First-principles data

Compound, Symmetry, Case, Functional, Remark, Result
outdiffusion of oxygen at the NbSi2(10-12) surface with Si termination, -, "the most weakly bound atom of an adsorbed layer of 9.8 O atoms/nm² (10 per cell), with the others left on the surface, from its most stable site up to 2.15 Å deep to that on the surface", rev-vdW-DF2, "not checked against measurements; the layer reconstructs the surface, and other reconstructions may be lower; metastable, as a structure with another adatom moved lies lower; the saddle leads to a state with another adatom moved; not the effective barrier, as the route passes a lower minimum that would trap the atom", energy of the saddle point relative to the starting site (without zero-point energy) 2.02 eV
"a-Si3N4 surface (4.3 NH2 nm⁻², 4.3 NH nm⁻²)", -, "band of the antisymmetric C-H stretch of CH3 bonded to N (the 3rd highest in wavenumber of 3 such; 3 modes per cell) at the reacting site after the step N-H* + Hf(NMe2)4 → N-Hf(NMe2)3* + HNMe2, 1.2 nm² cell", rev-vdW-DF2, "one small patch, and a learned potential made the glass; the product may have lower forms", mean length of the stretching bonds 1.112 Å
substitutional Ge on the Ta site in amorphous Ni50Ta50, -, mean over sites, r²SCAN, not checked against measurements; a learned potential made the glass; only 2 sites gave a value; sites were chosen for an easy hop of the host's atom, binding energy to a neighbouring Ta vacancy (positive if they attract) 0.01 eV; barrier to hop into a neighbouring Ta vacancy 0.47 eV
"freestanding Hf0.5Zr0.5O2 membrane with (011) faces and 8 cation layers, derived from the polar oIII polymorph (Pca2_1)", -, "polar axis c, Hf and Zr in alternate planes, with 1 × (F⁻ added on the positive face and O replaced by F on the negative face) per 37 Å² cell", r²SCAN+rVV10, not checked against measurements; the bare film is only metastable, "energy change from the bare film (per pair of charges put on the faces, taking up HF and giving off H2O, negative if favorable) -3.985 eV; change in ionisation energy from the bare film (from the bulk band edge, mean of both faces) 1.36 eV"
Zn4 cluster on Ag(111), -, "lowest form found, unreacted with the surface", RPBE, the same calculation in r2SCAN+rVV10 missed its lab check, binding energy per atom against isolated adatoms (positive if bound) 0.13 eV; energy to detach one atom as an isolated adatom 0.12 eV; energy per atom relative to the bulk metal 0.27 eV; binding energy per atom against free atoms (positive if bound) 0.47 eV; energy to split into adsorbed clusters of 2 and 2 atoms 0.34 eV
amorphous In-Ga-Zn oxide (In:Ga:Zn = 1:1:4), -, "Zn atom (bonded to 4 O at 1.90 to 1.99 Å), defect-free, quenched sample 6", r²SCAN, "such values missed their lab check; a learned potential made the glass; the sign means little, as η is near 1", quadrupole coupling C_Q of ⁶⁷Zn -13.7 MHz; field-gradient asymmetry η 0.99
Ni, Fm-3m, "Ta on Ni's site next to a vacancy of Ni, in the lowest form on its migration path", GGA-PBEsol, the same calculation in RPBE missed its lab check, relaxation volume 2.0 Å³
Si3N4 on the polar planes of Al0.25Ga0.75N, -, N atom (bonded to 2 Si at 1.72 to 1.76 Å and 1 Ga at 1.97 Å; 0.0 Å from the defect's centre; 1.3 Å into the amorphous Si3N4 from the interface at the metal face (0001) of Al0.25Ga0.75N) at an N dangling bond (backed by two Si and one Ga) (charge +1; 1.3 Å into the amorphous Si3N4 from the interface at the metal face (0001) of Al0.25Ga0.75N) in a stack, PBEsol ΔSCF on HSE06 geometries, atoms' shifts narrowly missed their lab check; one small model of the interface; includes a wider rearrangement of the stack; includes this model's interface dipole, core-level N 1s binding-energy shift (relative to the mean line inside the Al0.25Ga0.75N without the defect) 0.31 eV; initial-state part of the N 1s shift (relative to the mean line inside the Al0.25Ga0.75N without the defect) 0.06 eV; final-state (screening) part of the N 1s shift (relative to the mean line inside the Al0.25Ga0.75N without the defect) 0.25 eV
amorphous oxide of In and Zn in the atomic ratio 2:1, -, "O atom (bonded to 3 In; 2.56 Å from the defect) at an O vacancy with one H 3.1 Å away (charge -1; as H on metal; the missing O was bonded to 3 In; the metals nearest to the vacant site are In at 1.5 Å, In at 2.1 Å, In at 2.4 Å, Zn at 2.4 Å and In at 3.6 Å)", HSE06 on r²SCAN geometries, "such values missed their lab check; a learned potential made the glass; it may ionize in a larger cell; metals trap two of the electrons, and in HSE06 such forms are almost never as stable as charge +1; includes a lasting rearrangement of the glass", quadrupole coupling C_Q of ¹⁷O 5.86 MHz
surface obtained by adding 13.5 F atoms per nm² to pristine Si(100) with tilted dimers in p(2×2) order, -, "one impact of a neutral 50 eV Ar atom, incident along the normal, on a line that passes 1.99 Å from F 0.9 Å above the top and 1.23 Å from F 0.2 Å below the top, slab at 0 K, depths below the host's highest atom, negative above it", r²SCAN molecular dynamics, "one trajectory, not a mean", kinetic energy of the projectile (at 0.8 fs) 50.02 eV; kinetic energy of the projectile (at 5 fs) 49.98 eV; kinetic energy of the projectile (at 9.2 fs) 49.60 eV; kinetic energy of the projectile (at 13.4 fs) 47.98 eV; kinetic energy of the projectile (at 17.8 fs) 43.03 eV; kinetic energy of the projectile (at 21.5 fs) 37.03 eV
Ti(CH3)Cl3* → Ti(CH2)Cl3* + H* over Al-terminated Al3Ti(110) in the presence of 5.7 C2H5 per nm², -, 1.4 nm² cell, r²SCAN+rVV10//rev-vdW-DF2, "the same calculation in rev-vdW-DF2 missed its lab check on clean surfaces' barriers; an adsorbed state may be short-lived; the layer rearranges into a higher form than its reference, and a lower one may exist; a lower path may have been missed", activation barrier from the adsorbed reactant 1.95 eV
monoclinic HfO2, P21/c, "Ba on Hf's site next to W on Hf's site, charge -2, spin 1, about C1 symmetry, nucleus: W with 7 O at 1.94 to 2.27 Å, part of the defect and with the most spin", r²SCAN on HSE06 geometries, -, net spin on the atom (in its Voronoi cell) 1.423 electrons
α-cristobalite SiO2(101) with 4.9 single silanols per nm², -, "band of the Mo-O stretch of O bonded to Mo and Si (mixed with the Si-O stretch of O bonded to Mo and Si; one mode per cell) at the reacting site before the step O-MoCl4* + AlMe3 → O-MoMeCl3* + AlMe2Cl (earlier: MoCl5 binds at O-H and loses Cl as HCl), 1.6 nm² cell", rev-vdW-DF2, -, mean length of the stretching bonds 1.803 Å
amorphous oxide of In and Ga in the atomic ratio 1:2, -, "O atom (bonded to 3 Ga; 2.59 Å from the defect) at interstitial H (charge -1; as a hydroxyl; nearest metals Ga at 2.4 Å, Ga at 2.5 Å, Ga at 2.6 Å, Ga at 2.6 Å and In at 2.8 Å)", HSE06 on r²SCAN geometries, "such values missed their lab check; a learned potential made the glass; metals trap two of the electrons, and in HSE06 such forms are almost never as stable as charge +1; includes a lasting rearrangement of the glass", quadrupole coupling C_Q of ¹⁷O 5.68 MHz
a-InGaZnO4 with 6.9 surface OH sites per nm², -, "band of the Ga-O stretch of OH bonded to Ga (one mode per cell) at the reacting site before the step O-AlCl2* + H2O → O-AlCl(OH)* + HCl (earlier: AlCl3 monomer binds at O-H and loses Cl as HCl), 1.2 nm² cell", GGA-PBEsol, "such values missed their lab check in r2SCAN+rVV10; one small patch, and a learned potential made the glass", harmonic wavenumber 599 cm-1
amorphous In-Ga-Zn oxide (In:Ga:Zn = 1:3:2), -, "Ga atom (neighbours O at 1.82, 1.82, 1.83 and 1.84 Å; nearest metal Ga at 2.81 Å; 2.44 Å from the defect) at interstitial H (charge +1; as a hydroxyl; nearest metals Ga at 2.4 Å, Zn at 2.6 Å, Ga at 2.7 Å, Ga at 2.9 Å and Zn at 3.0 Å)", r²SCAN ΔSCF, "not checked against measurements; a learned potential made the glass; without the cell's charged background, about 0.2 eV higher per unit of positive charge", core-level Ga 2p binding-energy shift (relative to its element's mean in the defect-free film) 0.46 eV
cubic OsAl, Pm-3m, "He bound to the Os vacancy, He next to 8 Al and 6 Os", r²SCAN, -, Bader charge of He -0.12 e; Bader volume of He 5.6 Å³
AlN, -, "oxygen–hafnium complex (O_{N}–Hf_{Al}), charge 0, atom: Al with 1 O at 1.79 Å and 3 N at 1.86 to 1.89 Å, 1.8 Å from the defect", r²SCAN ΔSCF, "such values missed their lab check, which had only other elements", core-level Al 2p binding-energy shift (relative to the perfect crystal) 0.29 eV; initial-state part of the Al 2p shift (relative to the perfect crystal) 0.28 eV; final-state (screening) part of the Al 2p shift (relative to the perfect crystal) 0.01 eV
cubic ZnS, -, "hydrogen–aluminum complex (H_{i}–Al_{Zn}), in its lowest form at each charge", HSE, the pair may not be bound; not checked against measurements, transition level above the valence band top at a hydrostatic volume change of -1.5% (+2/0) 1.379 eV; transition level above the valence band top at a hydrostatic volume change of +1.5% (+2/0) 1.505 eV; transition level above the valence band top at +2% biaxial strain in the (001) plane in the most favourable orientation (+2/0) 1.438 eV; transition level above the valence band top at -1% strain under uniaxial stress along [110] in the most favourable orientation (+2/0) 1.382 eV; transition level above the valence band top at +1% strain under uniaxial stress along [110] in the most favourable orientation (+2/0) 1.441 eV
amorphous In-Ga-Zn oxide (In:Ga:Zn = 2:3:1), -, "O atom (bonded to 2 Ga and 1 Zn; 2.14 Å from the defect) at interstitial H (charge -1; as a hydroxyl; nearest metals Zn at 2.4 Å, Zn at 2.5 Å, In at 2.6 Å, Ga at 2.9 Å and Ga at 3.3 Å)", LAK on r²SCAN geometries, "such values missed their lab check; a learned potential made the glass; metals trap two of the electrons, and in HSE06 such forms are almost never as stable as charge +1; includes a lasting rearrangement of the glass", quadrupole coupling C_Q of ¹⁷O 4.62 MHz
a-InGaZnO (In:Ga:Zn = 2:1:3), -, "O atom (neighbours Ga at 1.92 Å (which has 5 O), Zn at 1.94 Å (4 O), In at 2.10 Å (6 O)), defect-free, quenched sample 1, 1 eV broadening, energy scale calibrated to ZnO's measured peak", r²SCAN with a full core hole, such values missed their lab check; a learned potential made the glass, onset of the O K-edge absorption (where the cross-section reaches 0.25 Mb) 531.71 eV; centroid of the O K-edge absorption (over 528 to 548 eV) 538.59 eV; peak energy of the O K-edge absorption (1st of 4 peaks) 534.4 eV; peak energy of the O K-edge absorption (2nd of 4 peaks) 537.1 eV; peak energy of the O K-edge absorption (3rd of 4 peaks) 540.2 eV; peak energy of the O K-edge absorption (4th of 4 peaks) 543.2 eV
germanium at the [1-10] tilt Σ11 (113) symmetric coincidence-site-lattice grain boundary in FCC Rh, -, one solute atom per 0.84 nm², RPBE, only its sign in r2SCAN was checked against measurements, Rice-Wang change in the work of separation per solute atom (negative if embrittling) (solute left where the cleavage finds it) -0.87 eV
"Hf0.5Zr0.5O2:Sc,Cl (P21/c monoclinic) with 6.25% cation-site Sc and 3.12% anion-site Cl", -, "stress-free, one quasi-random Hf15Zr15Sc2O62Cl2 cell", HSE06 on r²SCAN+rVV10 geometries, not checked against measurements, energy relative to the polar Pca21 phase -65.5 meV per formula unit
reactant complex of the gas-phase ligand exchange Co(tmeda)Cl2 + Al(CH3)3 → Co(tmeda)(CH3)Cl + Al(CH3)2Cl, -, quartet; tmeda: tetramethylethylenediamine, PBE0-D3(BJ)//ωB97X-D3(BJ), not checked against measurements, enthalpy at 298 K relative to the separated reactants -73.5 kJ/mol
2H-phase MoS2 (P63/mmc) with 2.08% N-for-S substitution (dopant concentration 7.7×10²⁰ cm⁻³), -, "bulk layered crystal, periodic array of neutral dopants, at the undoped r2SCAN+rVV10 lattice, no spin-orbit coupling", HSE06 on r²SCAN+rVV10 geometries, not checked against measurements; its carriers are neither clearly free nor bound, shift of the conduction band edge on doping (aligned at the host's cores) 0.066 eV; spectral weight kept by the conduction band edge 95 %; share of the conduction band edge on N 0.3 %
"anatase TiO2:Mg,Sb (2 Mg and 4 Sb at Ti sites, 12-formula-unit cell)", -, "lowest arrangement found, stress-free, space group P-1, the ideal anatase cell's axes a ≤ b", LDA, the same calculation in PBEsol on the r2SCAN+rVV10 structure missed its lab check, optical permittivity along a 4.85; optical permittivity along b 4.93; optical permittivity along c 4.85
"bare, unpassivated amorphous Al2O3", -, "C atom (in C5H7O2; bonded to O and 2 C; one of 2 alike) of reacted acetylacetone (enol) (split into C5H7O2 (on Al) and H (on O)), coverage 0.90 per nm²", r²SCAN on r²SCAN+rVV10 geometries, "one small patch, and a learned potential made the glass; other products may be lower", Bader charge of C (ground state) 0.69 e
H interstitial in amorphous In-Mg-O (In:Mg = 5:1), -, "charge +1, as a hydroxyl whose O is bonded to In at 2.16 Å, In at 2.19 Å, In at 2.21 Å, with the next O 1.6 Å from H", r²SCAN, a learned potential made the glass; this method's wavenumbers just missed their lab check, harmonic O-H stretch wavenumber 2853 cm-1; O-H bond length 1.007 Å; Bader charge of H 0.62 e
amorphous oxide of Ga and Zn in the atomic ratio 1:2, -, "O atom (bonded to 1 Ga and 2 Zn; 3.93 Å from the defect) at interstitial H (charge +1; as a hydroxyl; nearest metals Ga at 2.4 Å, Zn at 2.5 Å, Zn at 2.5 Å, Zn at 2.7 Å and Zn at 2.7 Å)", r²SCAN, such values missed their lab check; a learned potential made the glass; includes a lasting rearrangement of the glass, quadrupole coupling C_Q of ¹⁷O 5.33 MHz; field-gradient asymmetry η 0.52
cubic Al4Sb3As, P-43m, "zirconium on the aluminum site (Zr_{Al}), an ordered alloy", HSE, a further charge may be stable; this method missed its lab check, highest stable charge 1 e; lowest stable charge 0.00 e
amorphous phase of SnO2, -, "one Ar atom, at one cell's bottleneck, in a ring of 5 Sn and 5 O atoms, centred 1.46 Å from the nearest atom of the undisturbed glass, closest contact Ar to O 2.46 Å", rev-vdW-DF2 on r²SCAN+rVV10 geometries, not checked against measurements; a learned potential made the glass; bonds of the glass change, "barrier to permeation (highest point of the easiest path through the glass, relative to the free gas) 4.04 eV; barrier to diffusion (highest point of the easiest path through the glass, relative to the lowest site) 2.86 eV"
Ni3Si, Pm-3m, "dissolved Li, rich limits set by the pure elements or spontaneous vacancies, ignoring other compounds", PBEsol on r²SCAN geometries, not checked against measurements, "equilibrium activation energy of diffusion as an interstitial, from its most stable site (Ni-rich) 3.75 eV; equilibrium activation energy of diffusion as an interstitial, from its most stable site (Si-rich) 4.27 eV"